Relaxed structures from a DFT study of the reaction B2H6(g) → BH3* + BH3(g) (dissociative adsorption; one BH3 stays on the Ga atom) at the two atoms of one dimer (bare Ge and bare Ga) on otherwise H-covered Ge(001)-2×1

They can include metastable forms and reference structures, such as a clean host or a free molecule. Learned potentials proposed many of the starting structures, and made any amorphous part.

A slab (B2GaGe111H52, net moment 1 μB), relaxed in r2SCAN+rVV10 with the first 64 atoms held:
166
Lattice="16.001 0 0 0 16.001 0 0 0 27.5" pbc="T T F"
H 2 0.829 6
H 6 0.829 6
H 10.001 0.829 6
H 14.001 0.829 6
H 2 3.171 6
H 6 3.171 6
H 10.001 3.171 6
H 14.001 3.171 6
H 2 4.829 6
H 6 4.829 6
H 10.001 4.829 6
H 14.001 4.829 6
H 2 7.171 6
H 6 7.171 6
H 10.001 7.171 6
H 14.001 7.171 6
H 2 8.83 6
H 6 8.83 6
H 10.001 8.83 6
H 14.001 8.83 6
H 2 11.172 6
H 6 11.172 6
H 10.001 11.172 6
H 14.001 11.172 6
H 2 12.83 6
H 6 12.83 6
H 10.001 12.83 6
H 14.001 12.83 6
H 2 15.172 6
H 6 15.172 6
H 10.001 15.172 6
H 14.001 15.172 6
Ge 2 2 7
Ge 6 2 7
Ge 10.001 2 7
Ge 14.001 2 7
Ge 2 6 7
Ge 6 6 7
Ge 10.001 6 7
Ge 14.001 6 7
Ge 2 10.001 7
Ge 6 10.001 7
Ge 10.001 10.001 7
Ge 14.001 10.001 7
Ge 2 14.001 7
Ge 6 14.001 7
Ge 10.001 14.001 7
Ge 14.001 14.001 7
Ge 0 2 8.414
Ge 4 2 8.414
Ge 8.001 2 8.414
Ge 12.001 2 8.414
Ge 0 6 8.414
Ge 4 6 8.414
Ge 8.001 6 8.414
Ge 12.001 6 8.414
Ge 0 10.001 8.414
Ge 4 10.001 8.414
Ge 8.001 10.001 8.414
Ge 12.001 10.001 8.414
Ge 0 14.001 8.414
Ge 4 14.001 8.414
Ge 8.001 14.001 8.414
Ge 12.001 14.001 8.414
Ge 4.03 0 9.821
Ge 7.965 0 9.819
Ge 12.033 0 9.821
Ge 15.97 0 9.821
Ge 4.03 3.999 9.819
Ge 7.971 4.002 9.823
Ge 12.031 4.003 9.826
Ge 15.974 3.998 9.817
Ge 4.033 8 9.822
Ge 7.973 8.001 9.83
Ge 12.032 8 9.828
Ge 15.966 8.001 9.826
Ge 4.03 12.002 9.82
Ge 7.971 12 9.823
Ge 12.031 11.998 9.826
Ge 15.973 12.003 9.818
Ge 1.999 -0.001 11.149
Ge 9.998 -0.001 11.139
Ge 2 3.999 11.148
Ge 2 8 11.148
Ge 2 12.001 11.147
Ge 9.998 4.007 11.16
Ge 10.004 8.004 11.168
Ge 9.997 11.994 11.16
Ge 5.997 0 11.316
Ge 14.002 -0.001 11.319
Ge 5.998 3.995 11.312
Ge 14.011 3.993 11.31
Ge 6 8.001 11.322
Ge 13.999 8.003 11.33
Ge 5.999 12.005 11.312
Ge 14.009 12.006 11.312
Ge 2 2 12.511
Ge 9.997 1.995 12.505
Ge 2.001 5.999 12.511
Ge 10.011 6.011 12.547
Ge 2.001 10.001 12.51
Ge 10.018 9.995 12.549
Ge 1.999 14 12.511
Ge 9.997 14.005 12.506
Ge 5.998 1.999 12.777
Ge 14.003 1.998 12.779
Ge 5.997 5.99 12.772
Ge 14.012 5.984 12.773
Ge 6 10.011 12.774
Ge 14.007 10.017 12.779
Ge 5.998 14.002 12.777
Ge 14.001 14.001 12.781
Ge 0.118 1.999 14.072
Ge 3.882 1.999 14.07
Ge 8.115 1.996 14.064
Ge 11.881 1.982 14.06
Ge 0.121 5.999 14.073
Ge 3.886 5.995 14.063
Ge 8.086 6.016 14.095
Ge 11.931 5.951 14.101
Ge 0.122 10.002 14.071
Ge 3.887 10.005 14.062
Ge 8.09 9.983 14.095
Ge 11.929 10.05 14.112
Ge 0.118 14 14.072
Ge 3.882 14.001 14.069
Ge 8.115 14.004 14.064
Ge 11.88 14.015 14.064
Ga 11.134 8.003 15.114
Ge 0.754 -0.001 15.332
Ge 3.249 -0.001 15.331
Ge 8.748 -0.001 15.33
Ge 11.242 0 15.329
Ge 0.756 3.998 15.333
Ge 3.251 4 15.331
Ge 8.74 3.997 15.323
Ge 11.236 3.963 15.323
Ge 0.774 8.001 15.326
Ge 3.266 8 15.317
Ge 0.757 12.001 15.332
Ge 3.252 12 15.33
Ge 8.739 12.003 15.325
Ge 11.235 12.037 15.333
Ge 8.659 7.998 15.422
H 13.743 8.214 16.54
H 0.219 -0.001 16.775
H 3.785 0 16.773
H 8.211 0 16.772
H 11.783 0.003 16.77
H 0.219 3.997 16.776
H 3.788 4.002 16.773
H 8.221 3.976 16.772
H 11.776 3.959 16.767
H 0.272 7.998 16.781
H 3.798 8.001 16.761
H 0.222 11.999 16.776
H 3.79 12 16.772
H 8.213 12.024 16.771
H 11.767 12.048 16.778
H 13.152 6.309 17.012
H 11.78 7.833 17.143
B 12.968 7.589 17.185
B 13.477 6.343 18.297
H 14.638 6.108 18.382
H 13.313 7.646 18.451
H 12.652 5.767 18.924

A slab (B2GaGe111H52, net moment 1 μB), relaxed in r2SCAN+rVV10 with the first 64 atoms held:
166
Lattice="16.001 0 0 0 16.001 0 0 0 27.5" pbc="T T F"
H 2 0.829 6
H 6 0.829 6
H 10.001 0.829 6
H 14.001 0.829 6
H 2 3.171 6
H 6 3.171 6
H 10.001 3.171 6
H 14.001 3.171 6
H 2 4.829 6
H 6 4.829 6
H 10.001 4.829 6
H 14.001 4.829 6
H 2 7.171 6
H 6 7.171 6
H 10.001 7.171 6
H 14.001 7.171 6
H 2 8.83 6
H 6 8.83 6
H 10.001 8.83 6
H 14.001 8.83 6
H 2 11.172 6
H 6 11.172 6
H 10.001 11.172 6
H 14.001 11.172 6
H 2 12.83 6
H 6 12.83 6
H 10.001 12.83 6
H 14.001 12.83 6
H 2 15.172 6
H 6 15.172 6
H 10.001 15.172 6
H 14.001 15.172 6
Ge 2 2 7
Ge 6 2 7
Ge 10.001 2 7
Ge 14.001 2 7
Ge 2 6 7
Ge 6 6 7
Ge 10.001 6 7
Ge 14.001 6 7
Ge 2 10.001 7
Ge 6 10.001 7
Ge 10.001 10.001 7
Ge 14.001 10.001 7
Ge 2 14.001 7
Ge 6 14.001 7
Ge 10.001 14.001 7
Ge 14.001 14.001 7
Ge 0 2 8.414
Ge 4 2 8.414
Ge 8.001 2 8.414
Ge 12.001 2 8.414
Ge 0 6 8.414
Ge 4 6 8.414
Ge 8.001 6 8.414
Ge 12.001 6 8.414
Ge 0 10.001 8.414
Ge 4 10.001 8.414
Ge 8.001 10.001 8.414
Ge 12.001 10.001 8.414
Ge 0 14.001 8.414
Ge 4 14.001 8.414
Ge 8.001 14.001 8.414
Ge 12.001 14.001 8.414
Ge 4.028 0 9.82
Ge 7.964 0 9.818
Ge 12.031 0 9.821
Ge 15.968 0 9.821
Ge 4.029 3.999 9.819
Ge 7.971 4.002 9.823
Ge 12.027 4.002 9.825
Ge 15.972 3.998 9.817
Ge 4.033 8 9.822
Ge 7.974 8.002 9.832
Ge 12.029 8 9.828
Ge 15.964 8.001 9.826
Ge 4.031 12.002 9.819
Ge 7.974 11.998 9.826
Ge 12.028 11.999 9.826
Ge 15.972 12.003 9.817
Ge 1.998 0 11.148
Ge 9.996 0 11.139
Ge 1.999 3.999 11.146
Ge 2 8 11.146
Ge 2.001 12.003 11.145
Ge 9.997 4.008 11.16
Ge 10.003 8 11.175
Ge 10.001 11.988 11.165
Ge 5.995 0 11.316
Ge 14.001 0 11.319
Ge 5.997 3.997 11.312
Ge 14.008 3.992 11.309
Ge 5.999 8 11.323
Ge 13.995 8.001 11.33
Ge 5.998 12.005 11.312
Ge 14.007 12.008 11.31
Ge 1.997 2 12.511
Ge 9.996 1.996 12.505
Ge 2 5.999 12.508
Ge 2.004 10.002 12.506
Ge 1.997 14.001 12.511
Ge 9.994 14.005 12.503
Ge 10.014 6.006 12.552
Ge 10.022 9.989 12.565
Ge 5.996 1.999 12.776
Ge 13.999 1.999 12.78
Ge 5.996 5.991 12.774
Ge 14.004 5.981 12.772
Ge 5.998 10.01 12.774
Ge 14.004 10.02 12.774
Ge 5.996 14.002 12.776
Ge 13.999 14.003 12.779
Ge 0.115 2 14.071
Ge 3.88 1.999 14.069
Ge 8.113 1.998 14.063
Ge 11.877 1.986 14.064
Ge 11.931 5.95 14.11
Ge 0.117 5.994 14.064
Ge 3.883 5.995 14.063
Ge 8.088 6.016 14.091
Ge 0.12 10.008 14.06
Ge 3.885 10.006 14.064
Ge 8.088 9.986 14.094
Ge 11.941 10.051 14.134
Ge 0.115 14.002 14.071
Ge 3.88 14.001 14.069
Ge 8.113 14.005 14.063
Ge 11.876 14.019 14.058
Ga 11.136 7.995 15.123
Ge 0.751 0 15.332
Ge 3.247 0 15.33
Ge 8.746 0.001 15.328
Ge 11.241 0 15.327
Ge 0.754 4 15.332
Ge 3.248 3.999 15.331
Ge 8.737 3.998 15.323
Ge 11.233 3.964 15.332
Ge 0.762 8.002 15.308
Ge 3.257 8 15.319
Ge 0.754 12.001 15.33
Ge 3.248 12.001 15.331
Ge 8.737 12.005 15.324
Ge 11.234 12.048 15.335
Ge 8.66 8.001 15.413
H 0.217 -0.001 16.774
H 3.783 0 16.772
H 8.208 0.001 16.77
H 0.216 4.002 16.774
H 3.785 4.001 16.773
H 8.212 3.977 16.769
H 11.764 3.956 16.778
H 0.238 8.01 16.757
H 3.779 8.001 16.766
H 0.213 11.993 16.772
H 3.784 12.001 16.773
H 8.213 12.025 16.77
H 11.76 12.083 16.781
H 11.781 15.997 16.768
H 11.765 7.722 17.064
H 13.689 8.439 17.09
B 12.499 8.513 17.619
H 12.174 9.644 17.764
H 14.223 6.708 18.062
B 13.99 7.857 18.245
H 12.777 7.974 18.773
H 14.715 8.578 18.847

A slab (B2GaGe111H52, net moment 1 μB), relaxed in r2SCAN+rVV10 with the first 64 atoms held:
166
Lattice="16.001 0 0 0 16.001 0 0 0 27.5" pbc="T T F"
H 2 0.829 6
H 6 0.829 6
H 10.001 0.829 6
H 14.001 0.829 6
H 2 3.171 6
H 6 3.171 6
H 10.001 3.171 6
H 14.001 3.171 6
H 2 4.829 6
H 6 4.829 6
H 10.001 4.829 6
H 14.001 4.829 6
H 2 7.171 6
H 6 7.171 6
H 10.001 7.171 6
H 14.001 7.171 6
H 2 8.83 6
H 6 8.83 6
H 10.001 8.83 6
H 14.001 8.83 6
H 2 11.172 6
H 6 11.172 6
H 10.001 11.172 6
H 14.001 11.172 6
H 2 12.83 6
H 6 12.83 6
H 10.001 12.83 6
H 14.001 12.83 6
H 2 15.172 6
H 6 15.172 6
H 10.001 15.172 6
H 14.001 15.172 6
Ge 2 2 7
Ge 6 2 7
Ge 10.001 2 7
Ge 14.001 2 7
Ge 2 6 7
Ge 6 6 7
Ge 10.001 6 7
Ge 14.001 6 7
Ge 2 10.001 7
Ge 6 10.001 7
Ge 10.001 10.001 7
Ge 14.001 10.001 7
Ge 2 14.001 7
Ge 6 14.001 7
Ge 10.001 14.001 7
Ge 14.001 14.001 7
Ge 0 2 8.414
Ge 4 2 8.414
Ge 8.001 2 8.414
Ge 12.001 2 8.414
Ge 0 6 8.414
Ge 4 6 8.414
Ge 8.001 6 8.414
Ge 12.001 6 8.414
Ge 0 10.001 8.414
Ge 4 10.001 8.414
Ge 8.001 10.001 8.414
Ge 12.001 10.001 8.414
Ge 0 14.001 8.414
Ge 4 14.001 8.414
Ge 8.001 14.001 8.414
Ge 12.001 14.001 8.414
Ge 4.028 0 9.82
Ge 7.964 0 9.818
Ge 12.033 0 9.82
Ge 15.969 0 9.821
Ge 4.03 3.999 9.819
Ge 7.972 4.004 9.827
Ge 12.032 4.002 9.824
Ge 15.976 3.998 9.817
Ge 4.033 8 9.822
Ge 7.973 8 9.832
Ge 12.032 8 9.829
Ge 15.966 8 9.827
Ge 4.03 12.003 9.818
Ge 7.973 11.998 9.826
Ge 12.032 11.999 9.825
Ge 15.974 12.004 9.816
Ge 1.998 -0.001 11.147
Ge 9.997 -0.002 11.137
Ge 2.003 4 11.149
Ge 2.001 7.999 11.148
Ge 2.001 12.003 11.145
Ge 10.003 4.006 11.163
Ge 10.005 8 11.172
Ge 10.002 11.993 11.163
Ge 5.995 0 11.315
Ge 14.001 -0.001 11.318
Ge 5.996 3.996 11.314
Ge 14.012 3.991 11.307
Ge 5.998 8 11.325
Ge 13.997 8.001 11.331
Ge 5.996 12.006 11.312
Ge 14.011 12.011 11.307
Ge 1.997 1.999 12.509
Ge 9.997 1.992 12.504
Ge 2.007 6 12.514
Ge 2 10.003 12.505
Ge 1.998 14.001 12.511
Ge 9.996 14.006 12.505
Ge 10.02 6.01 12.56
Ge 10.019 9.989 12.56
Ge 5.995 1.998 12.776
Ge 14.002 1.997 12.778
Ge 5.989 5.99 12.779
Ge 14.014 5.979 12.77
Ge 5.99 10.011 12.773
Ge 14.012 10.024 12.77
Ge 5.995 14.003 12.776
Ge 14.002 14.003 12.78
Ge 0.116 1.999 14.07
Ge 3.879 1.998 14.066
Ge 8.113 1.994 14.06
Ge 11.879 1.98 14.06
Ge 11.952 5.934 14.125
Ge 0.122 5.996 14.065
Ge 3.882 5.997 14.082
Ge 8.083 6.007 14.094
Ge 0.121 10.007 14.063
Ge 3.878 10.005 14.063
Ge 8.081 9.994 14.09
Ge 11.951 10.067 14.126
Ge 0.117 14.001 14.072
Ge 3.88 14.002 14.07
Ge 8.112 14.007 14.062
Ge 11.878 14.019 14.062
Ga 11.122 8 15.038
Ge 0.752 0 15.332
Ge 3.247 0.001 15.331
Ge 8.747 0 15.329
Ge 11.241 0 15.329
Ge 0.751 3.999 15.33
Ge 3.245 3.992 15.334
Ge 8.74 3.99 15.325
Ge 11.233 3.951 15.336
Ge 0.748 8.002 15.32
Ge 3.244 8.009 15.327
Ge 0.754 12.001 15.331
Ge 3.249 12.001 15.33
Ge 8.734 12.008 15.325
Ge 11.229 12.049 15.337
Ge 8.664 8.004 15.395
H 0.216 0 16.775
H 3.785 0.003 16.772
H 8.208 0 16.771
H 11.782 0.001 16.769
H 11.763 3.938 16.779
H 0.214 3.999 16.772
H 3.772 3.97 16.776
H 8.221 3.963 16.771
H 0.213 8.003 16.763
H 3.768 8.034 16.772
H 0.217 11.997 16.773
H 3.788 11.999 16.771
H 8.207 12.024 16.77
H 11.76 12.063 16.781
H 6.529 6.359 17.303
H 4.717 6.108 18.199
H 6.147 4.604 18.268
B 5.85 5.755 18.256
B 7.121 6.964 18.312
H 6.826 8.116 18.309
H 8.252 6.603 18.381
H 6.429 6.358 19.262

A slab (GaGe111H46, net moment 1 μB), relaxed in r2SCAN+rVV10 with the first 64 atoms held:
158
Lattice="16.001 0 0 0 16.001 0 0 0 27.5" pbc="T T F"
H 2 0.829 6
H 6 0.829 6
H 10.001 0.829 6
H 14.001 0.829 6
H 2 3.171 6
H 6 3.171 6
H 10.001 3.171 6
H 14.001 3.171 6
H 2 4.829 6
H 6 4.829 6
H 10.001 4.829 6
H 14.001 4.829 6
H 2 7.171 6
H 6 7.171 6
H 10.001 7.171 6
H 14.001 7.171 6
H 2 8.83 6
H 6 8.83 6
H 10.001 8.83 6
H 14.001 8.83 6
H 2 11.172 6
H 6 11.172 6
H 10.001 11.172 6
H 14.001 11.172 6
H 2 12.83 6
H 6 12.83 6
H 10.001 12.83 6
H 14.001 12.83 6
H 2 15.172 6
H 6 15.172 6
H 10.001 15.172 6
H 14.001 15.172 6
Ge 2 2 7
Ge 6 2 7
Ge 10.001 2 7
Ge 14.001 2 7
Ge 2 6 7
Ge 6 6 7
Ge 10.001 6 7
Ge 14.001 6 7
Ge 2 10.001 7
Ge 6 10.001 7
Ge 10.001 10.001 7
Ge 14.001 10.001 7
Ge 2 14.001 7
Ge 6 14.001 7
Ge 10.001 14.001 7
Ge 14.001 14.001 7
Ge 0 2 8.414
Ge 4 2 8.414
Ge 8.001 2 8.414
Ge 12.001 2 8.414
Ge 0 6 8.414
Ge 4 6 8.414
Ge 8.001 6 8.414
Ge 12.001 6 8.414
Ge 0 10.001 8.414
Ge 4 10.001 8.414
Ge 8.001 10.001 8.414
Ge 12.001 10.001 8.414
Ge 0 14.001 8.414
Ge 4 14.001 8.414
Ge 8.001 14.001 8.414
Ge 12.001 14.001 8.414
Ge 4.028 0 9.82
Ge 7.964 0 9.818
Ge 12.033 0 9.821
Ge 15.969 0 9.821
Ge 4.031 3.998 9.819
Ge 7.973 4.003 9.826
Ge 12.032 4.002 9.825
Ge 15.975 3.997 9.816
Ge 4.033 8 9.821
Ge 7.973 8.001 9.832
Ge 12.031 8 9.829
Ge 15.965 8.001 9.826
Ge 4.031 12.002 9.819
Ge 7.973 11.998 9.826
Ge 12.032 11.998 9.825
Ge 15.975 12.004 9.816
Ge 1.998 0 11.148
Ge 9.996 0 11.137
Ge 2.001 3.999 11.146
Ge 2 8 11.146
Ge 2.002 12.002 11.146
Ge 10.002 4.009 11.163
Ge 10.004 8 11.173
Ge 10.002 11.992 11.163
Ge 5.995 0 11.315
Ge 14.001 0 11.319
Ge 5.997 3.996 11.313
Ge 14.01 3.991 11.307
Ge 5.998 8 11.324
Ge 13.996 8 11.332
Ge 5.997 12.005 11.313
Ge 14.011 12.01 11.307
Ge 1.998 2 12.511
Ge 9.996 1.995 12.504
Ge 2.002 5.999 12.507
Ge 2.002 10.002 12.507
Ge 1.998 14.001 12.511
Ge 9.996 14.006 12.504
Ge 10.017 6.012 12.561
Ge 10.018 9.989 12.562
Ge 5.995 1.998 12.776
Ge 14.001 1.999 12.78
Ge 5.991 5.991 12.775
Ge 14.011 5.978 12.771
Ge 5.992 10.01 12.775
Ge 14.012 10.023 12.771
Ge 5.995 14.003 12.776
Ge 14.001 14.002 12.78
Ge 0.117 2 14.072
Ge 3.88 1.999 14.069
Ge 8.112 1.995 14.061
Ge 11.878 1.983 14.061
Ge 11.948 5.937 14.127
Ge 0.121 5.996 14.064
Ge 3.88 5.998 14.066
Ge 8.081 6.012 14.096
Ge 0.122 10.005 14.063
Ge 3.88 10.003 14.067
Ge 8.082 9.988 14.096
Ge 11.949 10.064 14.127
Ge 0.117 14.001 14.071
Ge 3.88 14.001 14.069
Ge 8.112 14.006 14.061
Ge 11.878 14.018 14.061
Ga 11.115 8.001 15.041
Ge 0.752 0 15.332
Ge 3.247 0 15.331
Ge 8.746 0 15.328
Ge 11.241 0 15.328
Ge 0.754 4 15.331
Ge 3.249 4 15.331
Ge 8.734 3.993 15.324
Ge 11.228 3.953 15.338
Ge 0.75 8.001 15.32
Ge 3.247 8 15.324
Ge 0.754 12.001 15.331
Ge 3.249 12.001 15.331
Ge 8.734 12.007 15.324
Ge 11.229 12.048 15.337
Ge 8.657 8 15.41
H 0.217 -0.001 16.774
H 3.783 0.001 16.773
H 8.208 -0.001 16.77
H 11.781 0.001 16.768
H 11.76 3.939 16.781
H 0.217 4.002 16.773
H 3.786 4.001 16.772
H 8.208 3.97 16.77
H 0.216 8 16.763
H 3.778 8.001 16.767
H 0.217 11.997 16.772
H 3.786 12.002 16.772
H 8.209 12.029 16.77
H 11.761 12.063 16.781

A slab (BGaGe111H49, net moment 1 μB), relaxed in r2SCAN+rVV10 with the first 64 atoms held:
162
Lattice="16.001 0 0 0 16.001 0 0 0 27.5" pbc="T T F"
H 2 0.829 6
H 6 0.829 6
H 10.001 0.829 6
H 14.001 0.829 6
H 2 3.171 6
H 6 3.171 6
H 10.001 3.171 6
H 14.001 3.171 6
H 2 4.829 6
H 6 4.829 6
H 10.001 4.829 6
H 14.001 4.829 6
H 2 7.171 6
H 6 7.171 6
H 10.001 7.171 6
H 14.001 7.171 6
H 2 8.83 6
H 6 8.83 6
H 10.001 8.83 6
H 14.001 8.83 6
H 2 11.172 6
H 6 11.172 6
H 10.001 11.172 6
H 14.001 11.172 6
H 2 12.83 6
H 6 12.83 6
H 10.001 12.83 6
H 14.001 12.83 6
H 2 15.172 6
H 6 15.172 6
H 10.001 15.172 6
H 14.001 15.172 6
Ge 2 2 7
Ge 6 2 7
Ge 10.001 2 7
Ge 14.001 2 7
Ge 2 6 7
Ge 6 6 7
Ge 10.001 6 7
Ge 14.001 6 7
Ge 2 10.001 7
Ge 6 10.001 7
Ge 10.001 10.001 7
Ge 14.001 10.001 7
Ge 2 14.001 7
Ge 6 14.001 7
Ge 10.001 14.001 7
Ge 14.001 14.001 7
Ge 0 2 8.414
Ge 4 2 8.414
Ge 8.001 2 8.414
Ge 12.001 2 8.414
Ge 0 6 8.414
Ge 4 6 8.414
Ge 8.001 6 8.414
Ge 12.001 6 8.414
Ge 0 10.001 8.414
Ge 4 10.001 8.414
Ge 8.001 10.001 8.414
Ge 12.001 10.001 8.414
Ge 0 14.001 8.414
Ge 4 14.001 8.414
Ge 8.001 14.001 8.414
Ge 12.001 14.001 8.414
Ge 4.025 -0.001 9.819
Ge 7.96 -0.001 9.816
Ge 12.033 -0.001 9.82
Ge 15.968 -0.001 9.821
Ge 4.036 3.998 9.817
Ge 7.996 4.012 9.844
Ge 12.035 4.004 9.829
Ge 15.984 3.995 9.813
Ge 4.031 8 9.821
Ge 7.971 7.996 9.831
Ge 12.034 7.999 9.828
Ge 15.966 7.998 9.826
Ge 4.024 12.001 9.82
Ge 7.957 12.004 9.814
Ge 12.028 12 9.823
Ge 15.968 12.002 9.818
Ge 9.994 0.009 11.131
Ge 2.009 3.995 11.147
Ge 2 7.997 11.148
Ge 1.994 11.996 11.148
Ge 9.983 12.022 11.134
Ge 1.996 15.997 11.149
Ge 10.029 4.052 11.209
Ge 10.004 8.026 11.167
Ge 6.004 3.991 11.31
Ge 14.02 3.974 11.298
Ge 5.996 7.999 11.322
Ge 13.998 7.991 11.332
Ge 5.991 12.002 11.311
Ge 14.004 11.995 11.313
Ge 5.991 15.996 11.312
Ge 14.001 15.991 11.319
Ge 1.997 1.995 12.511
Ge 9.993 2 12.499
Ge 2.009 5.994 12.508
Ge 1.991 9.996 12.512
Ge 9.987 10.035 12.507
Ge 1.994 13.996 12.511
Ge 9.99 14.016 12.499
Ge 10.043 6.088 12.629
Ge 5.99 1.991 12.771
Ge 14.002 1.987 12.78
Ge 5.991 5.986 12.769
Ge 14.036 5.954 12.755
Ge 5.988 10.008 12.773
Ge 14.001 10.004 12.781
Ge 5.99 13.999 12.774
Ge 13.997 13.991 12.78
Ge 11.884 10.044 14.046
Ge 11.871 1.949 14.052
Ge 0.117 1.995 14.074
Ge 3.879 1.994 14.069
Ge 8.106 1.979 14.051
Ge 0.132 5.99 14.066
Ge 3.886 5.993 14.068
Ge 8.07 5.998 14.107
Ge 0.114 9.991 14.077
Ge 3.877 9.998 14.063
Ge 8.083 9.981 14.078
Ge 0.114 13.994 14.073
Ge 3.876 13.995 14.069
Ge 8.107 13.997 14.057
Ge 11.872 13.995 14.058
Ge 12.022 5.899 14.184
Ga 11.069 8.083 15.189
Ge 11.214 3.906 15.331
Ge 0.757 3.994 15.334
Ge 3.252 3.994 15.331
Ge 8.726 3.97 15.317
Ge 0.759 7.988 15.331
Ge 3.254 7.997 15.323
Ge 0.751 11.994 15.334
Ge 3.246 11.995 15.33
Ge 8.729 11.996 15.317
Ge 11.222 12.012 15.318
Ge 0.75 15.994 15.332
Ge 3.246 15.995 15.33
Ge 8.741 15.989 15.325
Ge 11.235 15.975 15.328
Ge 8.612 7.986 15.422
H 13.739 7.752 15.529
B 12.867 7.042 15.94
H 13.153 6.058 16.557
H 12.059 7.675 16.684
H 11.734 3.894 16.777
H 0.22 3.999 16.775
H 3.793 3.993 16.771
H 8.201 3.954 16.763
H 0.237 7.976 16.776
H 3.801 8 16.761
H 0.218 11.998 16.777
H 3.785 11.996 16.77
H 8.198 12.018 16.761
H 11.765 12.011 16.757
H 0.216 15.996 16.775
H 3.783 15.996 16.772
H 8.201 15.997 16.765
H 11.777 15.989 16.767

A slab (BGaGe111H49, net moment 1 μB), relaxed in r2SCAN+rVV10 with the first 64 atoms held:
162
Lattice="16.001 0 0 0 16.001 0 0 0 27.5" pbc="T T F"
H 2 0.829 6
H 6 0.829 6
H 10.001 0.829 6
H 14.001 0.829 6
H 2 3.171 6
H 6 3.171 6
H 10.001 3.171 6
H 14.001 3.171 6
H 2 4.829 6
H 6 4.829 6
H 10.001 4.829 6
H 14.001 4.829 6
H 2 7.171 6
H 6 7.171 6
H 10.001 7.171 6
H 14.001 7.171 6
H 2 8.83 6
H 6 8.83 6
H 10.001 8.83 6
H 14.001 8.83 6
H 2 11.172 6
H 6 11.172 6
H 10.001 11.172 6
H 14.001 11.172 6
H 2 12.83 6
H 6 12.83 6
H 10.001 12.83 6
H 14.001 12.83 6
H 2 15.172 6
H 6 15.172 6
H 10.001 15.172 6
H 14.001 15.172 6
Ge 2 2 7
Ge 6 2 7
Ge 10.001 2 7
Ge 14.001 2 7
Ge 2 6 7
Ge 6 6 7
Ge 10.001 6 7
Ge 14.001 6 7
Ge 2 10.001 7
Ge 6 10.001 7
Ge 10.001 10.001 7
Ge 14.001 10.001 7
Ge 2 14.001 7
Ge 6 14.001 7
Ge 10.001 14.001 7
Ge 14.001 14.001 7
Ge 0 2 8.414
Ge 4 2 8.414
Ge 8.001 2 8.414
Ge 12.001 2 8.414
Ge 0 6 8.414
Ge 4 6 8.414
Ge 8.001 6 8.414
Ge 12.001 6 8.414
Ge 0 10.001 8.414
Ge 4 10.001 8.414
Ge 8.001 10.001 8.414
Ge 12.001 10.001 8.414
Ge 0 14.001 8.414
Ge 4 14.001 8.414
Ge 8.001 14.001 8.414
Ge 12.001 14.001 8.414
Ge 4.027 0 9.821
Ge 7.963 0 9.821
Ge 12.032 -0.001 9.823
Ge 15.968 0 9.822
Ge 4.03 4.001 9.821
Ge 7.97 4.004 9.827
Ge 12.036 4 9.823
Ge 15.971 4 9.822
Ge 4.032 8.001 9.822
Ge 7.969 8.001 9.83
Ge 12.035 8 9.823
Ge 15.964 8.001 9.827
Ge 4.028 12.001 9.821
Ge 7.968 11.997 9.828
Ge 12.035 11.999 9.825
Ge 15.969 12 9.822
Ge 1.997 0 11.149
Ge 9.995 0.001 11.139
Ge 2.002 4.001 11.151
Ge 10.007 4.004 11.154
Ge 2.001 8 11.154
Ge 10.007 8.001 11.158
Ge 1.999 11.999 11.152
Ge 10.003 12.001 11.154
Ge 5.993 0.002 11.317
Ge 14 -0.001 11.32
Ge 5.999 4.003 11.324
Ge 14.004 3.997 11.322
Ge 5.999 8.002 11.335
Ge 13.994 7.999 11.338
Ge 5.995 12.002 11.323
Ge 14.001 12.002 11.324
Ge 1.998 2 12.512
Ge 9.994 1.997 12.504
Ge 2.003 6 12.514
Ge 10.013 6.005 12.531
Ge 2.004 10.001 12.515
Ge 10.014 9.995 12.531
Ge 1.996 14.001 12.512
Ge 9.992 14.006 12.506
Ge 5.996 2 12.78
Ge 13.997 1.998 12.785
Ge 6.001 6 12.795
Ge 13.988 5.991 12.794
Ge 6 10.006 12.793
Ge 13.99 10.006 12.796
Ge 5.995 14.005 12.779
Ge 13.995 14.001 12.786
Ge 0.117 2.001 14.072
Ge 3.879 2.003 14.071
Ge 8.113 2.006 14.064
Ge 11.873 1.991 14.063
Ge 0.117 6 14.066
Ge 3.883 6.008 14.081
Ge 11.9 5.989 14.133
Ge 8.129 6.051 14.083
Ge 0.118 10 14.067
Ge 3.884 9.995 14.082
Ge 8.127 9.955 14.078
Ge 11.898 10.022 14.134
Ge 0.115 13.999 14.073
Ge 3.877 13.999 14.071
Ge 8.111 14.002 14.065
Ge 11.871 14.016 14.064
Ga 10.889 8.001 15.079
Ge 0.751 0 15.331
Ge 3.247 0.001 15.33
Ge 8.741 0.003 15.323
Ge 11.236 0.002 15.325
Ge 0.754 4.003 15.329
Ge 3.25 4.004 15.334
Ge 8.723 4.018 15.313
Ge 11.218 3.972 15.321
Ge 0.755 8 15.325
Ge 0.753 11.998 15.33
Ge 3.25 11.999 15.335
Ge 8.719 11.988 15.311
Ge 11.214 12.035 15.323
Ge 3.25 8 15.352
Ge 8.409 8.009 15.578
H 8.177 12.006 16.748
H 0.212 -0.001 16.771
H 3.785 0.001 16.77
H 8.2 0.002 16.763
H 11.781 0.003 16.764
H 0.208 4.001 16.766
H 3.788 3.999 16.773
H 8.183 3.994 16.751
H 11.769 3.952 16.757
H 0.192 8 16.756
H 3.772 7.999 16.791
H 0.207 11.998 16.768
H 3.789 12.007 16.773
H 11.765 12.056 16.759
H 6.383 9.001 16.924
H 6.498 6.963 17.082
B 7.06 8.03 17.188
H 7.746 8.151 18.176
